Computed values

1. tetragonal NbRuRhAl (space group I-4m2, #119): DFT-r2SCAN DOS within ~0.2 eV of EF 0.360 states/eV per atom, mean carrier speed at the Fermi energy 5.335 10⁵ m/s